Computed values

When He$_{i}$ migration in WSi$_{2}$ [I4/mmm] is calculated with RPBE on rescaled r2SCAN geometries (remark: not checked against measurements), the migration barrier for diffusion in three dimensions (without zero-point energy) is 1.39 eV and the migration barrier for diffusion in three dimensions (with zero-point energy from r2SCAN) is 1.37 eV.